First-principles data

r2SCAN gives HoNi2B2 [C2/c, no. 15] an interband ε_2 at 3 eV of 11 and an interband ε_2 at 5 eV of 6.3.